r²SCAN predicts that Hf₃Cu₄Sn₂ in P6̄2m, #189 has a Drude plasma frequency of 1.93 eV, a r.m.s. Fermi speed of 2.59 ×10⁵ m/s, a figure of merit ρ_0λ of 38.1 ×10⁻¹⁶ Ω m², a smallest principal plasma frequency of 1.79 eV, an ω_p,max of 2.18 eV and a ρλ along the most favorable axis of 30.1 ×10⁻¹⁶ Ω m².
r²SCAN gives Ra₂ScReO₆ in Fm3̄m, #225 a Drude plasma frequency of 1.66 eV, a r.m.s. Fermi speed of 1.92 ×10⁵ m/s and a figure of merit ρ_0λ of 35.1 ×10⁻¹⁶ Ω m².
r²SCAN predicts that BaMg₄Ge₃ in P4/mmm, #123 has a Drude plasma frequency of 1.06 eV, a r.m.s. Fermi speed of 3.65 ×10⁵ m/s, a figure of merit ρ_0λ of 175 ×10⁻¹⁶ Ω m², a smallest principal plasma frequency of 1.01 eV, an ω_p,max of 1.08 eV and a ρλ along the most favorable axis of 167 ×10⁻¹⁶ Ω m².
r²SCAN gives Co₁₃Pt₃ in P6̄m2, #187 a Drude plasma frequency of 5.34 eV, a r.m.s. Fermi speed of 3.95 ×10⁵ m/s, a figure of merit ρ_0λ of 10.4 ×10⁻¹⁶ Ω m², a smallest principal plasma frequency of 5.27 eV, an ω_p,max of 5.47 eV and a ρλ along the most favorable axis of 10.2 ×10⁻¹⁶ Ω m².
r²SCAN predicts that BaPt₂Si₂ in C2/c, #15 has a Drude plasma frequency of 2.79 eV, a r.m.s. Fermi speed of 4.60 ×10⁵ m/s, a figure of merit ρ_0λ of 30.5 ×10⁻¹⁶ Ω m², a smallest principal plasma frequency of 2.37 eV, an ω_p,max of 3.03 eV and a ρλ along the most favorable axis of 26.7 ×10⁻¹⁶ Ω m².
r²SCAN predicts that Ga₂Sn in P6₃/mmc, #194 has a Drude plasma frequency of 9.46 eV, a r.m.s. Fermi speed of 13.0 ×10⁵ m/s, a figure of merit ρ_0λ of 7.45 ×10⁻¹⁶ Ω m², a smallest principal plasma frequency of 8.79 eV, an ω_p,max of 9.78 eV and a ρλ along the most favorable axis of 7.07 ×10⁻¹⁶ Ω m².
r²SCAN gives SrLa₂Pd₄As₄ in Pmmm, #47 a Drude plasma frequency of 2.25 eV, a r.m.s. Fermi speed of 3.98 ×10⁵ m/s, a figure of merit ρ_0λ of 44.4 ×10⁻¹⁶ Ω m², a smallest principal plasma frequency of 2.06 eV, an ω_p,max of 2.36 eV and a ρλ along the most favorable axis of 35.0 ×10⁻¹⁶ Ω m².
r²SCAN gives Pt2Ag3Zn4 in C2/m a Drude plasma frequency of 6.76 eV, a r.m.s. Fermi speed of 10.4 ×10⁵ m/s, a figure of merit ρ_0λ of 12.0 ×10⁻¹⁶ Ω m², a smallest principal plasma frequency of 5.62 eV, an ω_p,max of 7.83 eV and a ρλ along the most favorable axis of 9.15 ×10⁻¹⁶ Ω m².
r²SCAN predicts that NbMn₄Pt₁₅ in P4/mmm, #123 has a Drude plasma frequency of 3.79 eV, a r.m.s. Fermi speed of 3.56 ×10⁵ m/s, a figure of merit ρ_0λ of 14.1 ×10⁻¹⁶ Ω m², a smallest principal plasma frequency of 3.20 eV, an ω_p,max of 4.06 eV and a ρλ along the most favorable axis of 12.6 ×10⁻¹⁶ Ω m².
r²SCAN gives La₆Rh₂In in C2/m, #12 a Drude plasma frequency of 2.78 eV, a r.m.s. Fermi speed of 3.44 ×10⁵ m/s, a figure of merit ρ_0λ of 23.2 ×10⁻¹⁶ Ω m², a smallest principal plasma frequency of 2.70 eV, an ω_p,max of 2.89 eV and a ρλ along the most favorable axis of 21.6 ×10⁻¹⁶ Ω m².
r²SCAN gives La₂RuCu₃Sn₄ in P4̄m2, #115 a Drude plasma frequency of 2.96 eV, a r.m.s. Fermi speed of 4.44 ×10⁵ m/s, a figure of merit ρ_0λ of 27.9 ×10⁻¹⁶ Ω m², a smallest principal plasma frequency of 2.31 eV, an ω_p,max of 3.24 eV and a ρλ along the most favorable axis of 24.9 ×10⁻¹⁶ Ω m².
r2SCAN+rVV10 predicts that PdRh3Se8 in C2/m has a Drude plasma frequency of 3.96 eV, a r.m.s. Fermi speed of 4.92 ×10⁵ m/s, a figure of merit ρ_0λ of 16.8 ×10⁻¹⁶ Ω m², a smallest principal plasma frequency of 3.45 eV, an ω_p,max of 4.22 eV and a ρλ along the most favorable axis of 14.8 ×10⁻¹⁶ Ω m².
r²SCAN predicts that Zr₂VGa₂ in P4/mbm, #127 has a Drude plasma frequency of 1.55 eV, a r.m.s. Fermi speed of 2.49 ×10⁵ m/s, a figure of merit ρ_0λ of 55.8 ×10⁻¹⁶ Ω m², a smallest principal plasma frequency of 1.40 eV, an ω_p,max of 1.62 eV and a ρλ along the most favorable axis of 48.5 ×10⁻¹⁶ Ω m².
r2SCAN+rVV10 gives AgSnSi2Te6 in C2/c a Drude plasma frequency of 1.62 eV, a r.m.s. Fermi speed of 2.62 ×10⁵ m/s, a figure of merit ρ_0λ of 53.6 ×10⁻¹⁶ Ω m², a smallest principal plasma frequency of 1.08 eV, an ω_p,max of 2.22 eV and a ρλ along the most favorable axis of 31.0 ×10⁻¹⁶ Ω m².
r²SCAN predicts that ordered BaMg₁.₅Cd₀.₅ in P6₃/mmc, #194 has a Drude plasma frequency of 2.86 eV, a r.m.s. Fermi speed of 3.52 ×10⁵ m/s, a figure of merit ρ_0λ of 23.8 ×10⁻¹⁶ Ω m², a smallest principal plasma frequency of 2.16 eV, an ω_p,max of 3.16 eV and a ρλ along the most favorable axis of 19.8 ×10⁻¹⁶ Ω m².
r²SCAN gives Y₄MgRh₂Cu in P4/mmm, #123 a Drude plasma frequency of 4.46 eV, a r.m.s. Fermi speed of 5.27 ×10⁵ m/s, a figure of merit ρ_0λ of 13.3 ×10⁻¹⁶ Ω m², a smallest principal plasma frequency of 4.38 eV, an ω_p,max of 4.50 eV and a ρλ along the most favorable axis of 13.1 ×10⁻¹⁶ Ω m².
r²SCAN gives Hf₂Mn₂Ga in P4/mbm, #127 a Drude plasma frequency of 3.95 eV, a r.m.s. Fermi speed of 4.10 ×10⁵ m/s, a figure of merit ρ_0λ of 14.1 ×10⁻¹⁶ Ω m², a smallest principal plasma frequency of 3.25 eV, an ω_p,max of 5.07 eV and a ρλ along the most favorable axis of 9.05 ×10⁻¹⁶ Ω m².
r²SCAN predicts that Ca2Ag5Ga5 in Pmmm has a Drude plasma frequency of 5.49 eV, a r.m.s. Fermi speed of 8.29 ×10⁵ m/s, a figure of merit ρ_0λ of 14.6 ×10⁻¹⁶ Ω m², a smallest principal plasma frequency of 4.81 eV, an ω_p,max of 6.13 eV and a ρλ along the most favorable axis of 12.1 ×10⁻¹⁶ Ω m².
r²SCAN gives LuPt₂Si₂ in P4/nmm, #129 a Drude plasma frequency of 4.99 eV, a r.m.s. Fermi speed of 5.95 ×10⁵ m/s, a figure of merit ρ_0λ of 12.4 ×10⁻¹⁶ Ω m², a smallest principal plasma frequency of 4.32 eV, an ω_p,max of 5.30 eV and a ρλ along the most favorable axis of 10.7 ×10⁻¹⁶ Ω m².
r²SCAN gives Mn₅Pt₆Al in Cmmm, #65 a Drude plasma frequency of 4.31 eV, a r.m.s. Fermi speed of 6.46 ×10⁵ m/s, a figure of merit ρ_0λ of 17.9 ×10⁻¹⁶ Ω m², a smallest principal plasma frequency of 3.55 eV, an ω_p,max of 5.48 eV and a ρλ along the most favorable axis of 11.5 ×10⁻¹⁶ Ω m².
r²SCAN gives Pd₆Zn₅Si in Immm, #71 a Drude plasma frequency of 5.90 eV, a r.m.s. Fermi speed of 7.30 ×10⁵ m/s, a figure of merit ρ_0λ of 11.9 ×10⁻¹⁶ Ω m², a smallest principal plasma frequency of 5.01 eV, an ω_p,max of 6.79 eV and a ρλ along the most favorable axis of 9.61 ×10⁻¹⁶ Ω m².
r²SCAN gives SrMgZn10 in Pmmm a Drude plasma frequency of 5.67 eV, a r.m.s. Fermi speed of 8.78 ×10⁵ m/s, a figure of merit ρ_0λ of 14.4 ×10⁻¹⁶ Ω m², a smallest principal plasma frequency of 5.10 eV, an ω_p,max of 6.63 eV and a ρλ along the most favorable axis of 11.9 ×10⁻¹⁶ Ω m².
r²SCAN predicts that cobalt monoboride (CoB) in Pnma, #62 has a Drude plasma frequency of 0.71 eV, a r.m.s. Fermi speed of 1.32 ×10⁵ m/s, a figure of merit ρ_0λ of 143 ×10⁻¹⁶ Ω m², a smallest principal plasma frequency of 0.68 eV, an ω_p,max of 0.73 eV and a ρλ along the most favorable axis of 142 ×10⁻¹⁶ Ω m².
r²SCAN predicts that Cu₃Ga in Imm2, #44 has a Drude plasma frequency of 7.83 eV, a r.m.s. Fermi speed of 10.5 ×10⁵ m/s, a figure of merit ρ_0λ of 8.69 ×10⁻¹⁶ Ω m², a smallest principal plasma frequency of 7.56 eV, an ω_p,max of 8.19 eV and a ρλ along the most favorable axis of 7.73 ×10⁻¹⁶ Ω m².
r²SCAN gives Ba₂Zn₃ in Immm, #71 a Drude plasma frequency of 3.26 eV, a r.m.s. Fermi speed of 4.69 ×10⁵ m/s, a figure of merit ρ_0λ of 23.2 ×10⁻¹⁶ Ω m², a smallest principal plasma frequency of 2.30 eV, an ω_p,max of 3.83 eV and a ρλ along the most favorable axis of 18.4 ×10⁻¹⁶ Ω m².
r²SCAN predicts that CuAu4Zn7 in P-1 has a Drude plasma frequency of 6.53 eV, a r.m.s. Fermi speed of 10.5 ×10⁵ m/s, a figure of merit ρ_0λ of 12.9 ×10⁻¹⁶ Ω m², a smallest principal plasma frequency of 5.76 eV, an ω_p,max of 7.11 eV and a ρλ along the most favorable axis of 11.2 ×10⁻¹⁶ Ω m².
r²SCAN predicts that Sc₃Pd₂Zn in P4/mmm, #123 has a Drude plasma frequency of 4.88 eV, a r.m.s. Fermi speed of 5.29 ×10⁵ m/s, a figure of merit ρ_0λ of 11.4 ×10⁻¹⁶ Ω m², a smallest principal plasma frequency of 3.29 eV, an ω_p,max of 5.51 eV and a ρλ along the most favorable axis of 9.15 ×10⁻¹⁶ Ω m².
r²SCAN predicts that Hf₄Ni₂SbAs in Pm, #6 has a Drude plasma frequency of 2.89 eV, a r.m.s. Fermi speed of 2.96 ×10⁵ m/s, a figure of merit ρ_0λ of 19.6 ×10⁻¹⁶ Ω m², a smallest principal plasma frequency of 1.79 eV, an ω_p,max of 4.04 eV and a ρλ along the most favorable axis of 11.1 ×10⁻¹⁶ Ω m².
r²SCAN gives MnCoPdAl in F4̄3m, #216 a Drude plasma frequency of 5.71 eV, a r.m.s. Fermi speed of 8.53 ×10⁵ m/s, a figure of merit ρ_0λ of 13.6 ×10⁻¹⁶ Ω m² and a current spin polarization of 96 %.
r²SCAN predicts that MgIr₄Zn₂Ge in P4/mmm, #123 has a Drude plasma frequency of 6.54 eV, a r.m.s. Fermi speed of 10.1 ×10⁵ m/s, a figure of merit ρ_0λ of 11.8 ×10⁻¹⁶ Ω m², a smallest principal plasma frequency of 6.07 eV, an ω_p,max of 6.77 eV and a ρλ along the most favorable axis of 11.0 ×10⁻¹⁶ Ω m².
r²SCAN predicts that Zr2Ni2SnSb in I-42d has a Drude plasma frequency of 3.39 eV, a r.m.s. Fermi speed of 4.58 ×10⁵ m/s, a figure of merit ρ_0λ of 20.0 ×10⁻¹⁶ Ω m², a smallest principal plasma frequency of 3.31 eV, an ω_p,max of 3.43 eV and a ρλ along the most favorable axis of 19.6 ×10⁻¹⁶ Ω m².
r2SCAN+U gives Y2NiFeO6 in P21/c a Drude plasma frequency of 2.02 eV, a r.m.s. Fermi speed of 3.73 ×10⁵ m/s, a figure of merit ρ_0λ of 46.0 ×10⁻¹⁶ Ω m², a smallest principal plasma frequency of 1.66 eV, an ω_p,max of 2.48 eV and a ρλ along the most favorable axis of 31.4 ×10⁻¹⁶ Ω m².